According to HISS, O-deficient site (V_O) with added S close to the a-Al2O3/a-InGaZnO4 interface (a-Al2O3 side of interface 1, d = 0.6 Å) (remark: one site in one model; a metastable level in HSE06; the passivant doesn't stay bonded at the defect; includes a wider rearrangement of the stack; its depth differs with its charge; the same calculation in HSE06 missed its lab check) has a +4/+3 trap level above the valence band edge of amorphous InGaZnO4 of 2.99 eV.
According to DFT-HSE06, V_O with added H near the a-SiO2/a-InGaZnO4 interface (model 2) (a-InGaZnO4 side of interface 1, d = 2.3 Å) (remark: one site in one model; one charge is only metastable; the glass itself may hold the carrier; the passivant doesn't stay bonded at the defect; a nearby site is lower; a lower state of another sort isn't counted; includes a wider rearrangement of the stack; an unsure charge correction; this method missed its lab check) has a +3/+1 trap level above the valence band edge of amorphous InGaZnO4 of 3.34 eV.